Mg6Ir4ZnCdSi4 (Cm, #8) by r²SCAN → mean distance from Zn to its 11 nearest neighbours 2.791 Å, mean distance from Cd to its 11 nearest neighbours 2.866 Å